Calculated properties

With r²SCAN, we obtain for Y6MgRu5 intermetallic (Immm) a real dielectric function ε1(633 nm) of -3.6 and an absorptive part ε2 of the complex permittivity for 633 nm light of 14.
With r2SCAN+rVV10, we obtain for Sc7GaI12 (R-3) an E above hull of 0.0 meV per atom, an energy of cohesion of 3.77 eV per atom, a mass per unit volume of 4.91 g/cc and a SOC-corrected formation energy of -1.252 eV per atom.
Calculations on lanthanum manganese osmium oxide (La5MnOs3O16) (P-1) with r2SCAN+U shifted to the HSE06 gap yield a theoretical offset of the absorption onset above the band gap of 0.41 eV, a direct absorption onset at α = 10 μm⁻¹ of 2.45 eV, an α at 589 nm (direct transitions only) of 0.16 per μm and an ideal solar conversion efficiency of a 0.5 micron thick PV cell without phonon-assisted absorption of 14.6 %.
With r2SCAN + SOC, we obtain for barium aluminum phosphide (BaAl2P2) (P2_1/m) a VB spin splitting of 0.00 meV, a valence-band linear Rashba/Dresselhaus spin-splitting coefficient of 0.00 eV Å, a conduction-band spin splitting Δc of 0.00 meV and a spin-splitting coefficient α for conduction electrons of 0.00 eV Å.
Calculations on C16H16N2O5Zn (P-1) with r2SCAN+rVV10 yield an E_form of -0.32 eV per atom.
With r²SCAN, we obtain for VFe6Co intermetallic (P4/mmm) a spectral position of the reflectivity minimum of 400 nm and a reflectivity at the dip of 54 %.
With r²SCAN, we obtain for lanthanum yttrium palladium germanide (LaYPd5Ge2) (P4/mmm) a lanthanum 5d occupation number per atom of 2.1, an occupied La 5d band center relative to the Fermi level of -3.09 eV, a lanthanum 4f occupation number per atom of 0.2, an occupied La 4f band center relative to the Fermi level of -2.81 eV, an yttrium 4d occupation number per atom of 1.8 and an occupied Y 4d band center relative to the Fermi level of -2.67 eV.
With r²SCAN, we obtain for Th2BeC2 (I4/mmm) an ε″ (interband, 3 eV) of 7.7 and an ε″ (interband, 5 eV) of 7.7.
With r²SCAN, we obtain for La2Ru2GeSi (P4mm) a mean atomic volume of 21.9 Å³ per atom.
With r2SCAN+U, we obtain for Sr2Cu3O4Cl2 (I4/mmm) a local magnetic moment on O of 0.08 μB.
Calculations on thallium indium gallium chloride (TlIn2GaCl4) (P2/m) with r2SCAN+rVV10 yield an electron effective mass m* of 0.34 m_e.
With r2SCAN+rVV10, we obtain for Tl3Mn2PuSe6 (C2/m) a thallium 6s occupation number per atom of 1.8, an occupied Tl 6s band center relative to the Fermi level of -4.88 eV, a thallium 6p occupation number per atom of 1.0, a manganese 3d occupation number per atom of 5.3, an occupied Mn 3d band center relative to the Fermi level of -3.31 eV and a plutonium 6d occupation number per atom of 2.4.
Calculations on KAg3O2 (Ibam) with r²SCAN yield an E_form of -0.51 eV per atom.
With r²SCAN, we obtain for Sr3Ag4Al4 (I-43m) an EFG tensor eigenvalue Vzz for Al of -0.40 ×10²¹ V/m², an Al quadrupolar asymmetry parameter ηQ of 0.00, an absolute value of the nuclear quadrupole coupling constant of aluminum of 1.40 MHz and a highest nuclear quadrupole resonance frequency of aluminum of 0.421 MHz.
With r2SCAN+rVV10, we obtain for cesium cerium plutonium sulfide (Cs2Ce2PuS6) (C2/m) a plutonium 5f occupation number per atom of 5.2, an occupied Pu 5f band center relative to the Fermi level of -0.77 eV, a sulfur 3p occupation number per atom of 4.7 and an occupied S 3p band center relative to the Fermi level of -2.49 eV.
With r²SCAN, we obtain for Y3MgCu3 intermetallic (Cmcm) a width of the hyperbolic frequency range of 0.00 eV and a mean ε2 over 800–2500 nm (interband only, no Drude term) of 43.
With r²SCAN, we obtain for ZrNi3Zn9 intermetallic (C2/m) a N(EF) of 0.37 per eV per atom.
Calculations on C16H26Cl4N2O8Pt (P-1) with r2SCAN + SOC yield a VB spin splitting of 0.00 meV, a valence-band linear Rashba/Dresselhaus spin-splitting coefficient of 0.00 eV Å, a conduction-band spin splitting Δc of 0.00 meV and a spin-splitting coefficient α for conduction electrons of 0.00 eV Å.
Calculations on RhPt3Sn2 intermetallic (Pmc2_1) with r²SCAN yield a tin 5p occupation number per atom of 2.6 and an occupied Sn 5p band center relative to the Fermi level of -4.67 eV.
Calculations on RbB6 (Pm-3m) with r²SCAN yield a L* of 31, an a* coordinate in CIELAB color space of 51, a b* value of -27 and a chroma in the CIE L*a*b* colour space of 58.
Calculations on ScPdCuAu (F-43m) with r²SCAN yield a ⟨V_Bader⟩(Sc) of 9.9 Å3, a ⟨V_Bader⟩(Pd) of 19.3 Å3, a ⟨V_Bader⟩(Cu) of 13.0 Å3 and a ⟨V_Bader⟩(Au) of 22.0 Å3.
With r²SCAN, we obtain for titanium copper silicide (TiCuSi) (P-62m) a titanium 3d occupation number per atom of 3.0, an occupied Ti 3d band center relative to the Fermi level of -1.96 eV, a copper 3d occupation number per atom of 9.7, an occupied Cu 3d band center relative to the Fermi level of -4.11 eV, a silicon 3p occupation number per atom of 3.4 and an occupied Si 3p band center relative to the Fermi level of -3.70 eV.
Calculations on YPd8Pt4 (I4/mmm) with r²SCAN yield an Y 4d partial density of states at the Fermi level per eV per Y atom of 0.22, a Pd 4d partial density of states at the Fermi level per eV per Pd atom of 0.95 and a Pt 5d partial density of states at the Fermi level per eV per Pt atom of 1.17.
Calculations on Nb5Ga intermetallic (Cmmm) with r²SCAN yield an ε″ (interband, 0.5 eV) of 115, an ε″ (interband, 0.75 eV) of 66, an ε″ (interband, 1 eV) of 48, an ε″ (interband, 1.25 eV) of 38, an ε″ (interband, 1.5 eV) of 36 and an ε″ (interband, 2 eV) of 27.
Calculations on yttrium gallium telluride (Y2GaTe) (Cmcm) with r2SCAN+rVV10 yield a saturation magnetization of 0.019 T and a spin polarization ratio at the Fermi level of -6 %.
With r2SCAN+rVV10 shifted to the HSE06 gap, we obtain for MgC2S2O6F6 (R-3) a direct absorption onset at α = 1 μm⁻¹ of 9.22 eV, a theoretical offset of the absorption onset above the band gap of 0.24 eV, a direct absorption onset at α = 10 μm⁻¹ of 9.61 eV, an α at 589 nm (direct transitions only) of 0.00 per μm and an ideal solar conversion efficiency of a 0.5 micron thick PV cell without phonon-assisted absorption of 0.0 %.
With r²SCAN, we obtain for Mg3Rh3Zn intermetallic (Cmmm) an unscreened Drude plasma energy of 4.95 eV, an unscreened plasma energy (minimum over polarisation directions) of 4.70 eV, a lowest plasmon energy of 12.25 eV, a −Re(ε)/Im(ε) at a wavelength of 633 nm of 0.22, a solar energy absorption of an opaque layer of 41 % and a fraction of daylight transmitted by a 10-nm-thick film of 32 %.
Calculations on AgZn3 (Cmcm) with r²SCAN yield an unscreened Drude plasma energy of 8.61 eV, an unscreened plasma energy (minimum over polarisation directions) of 8.34 eV, a lowest plasmon energy of 11.28 eV, a −Re(ε)/Im(ε) at a wavelength of 633 nm of 0.09, a solar energy absorption of an opaque layer of 23 % and a fraction of daylight transmitted by a 10-nm-thick film of 12 %.
With r2SCAN + SOC, we obtain for C21H16N2 (P-1) a VB spin splitting of 0.00 meV, a valence-band linear Rashba/Dresselhaus spin-splitting coefficient of 0.00 eV Å, a conduction-band spin splitting Δc of 0.00 meV and a spin-splitting coefficient α for conduction electrons of 0.00 eV Å.
Calculations on YZr2Rh (P4mm) with r²SCAN yield a N(EF) of 0.90 per eV per atom.
Calculations on FeAs4 (C2/c) with r²SCAN yield an effective electron mass at 5° to the a direction of 0.37 m_e, an electron effective mass along b of 0.92 m_e and an electron effective mass along a direction 5° from the reciprocal axis c* of 1.3 m_e.
With r2SCAN + SOC, we obtain for Ga2TeSe2 (Cc) a VB spin splitting of 44 meV, a valence-band linear Rashba/Dresselhaus spin-splitting coefficient of 0.54 eV Å, a conduction-band spin splitting Δc of 0.00 meV and a spin-splitting coefficient α for conduction electrons of 0.19 eV Å.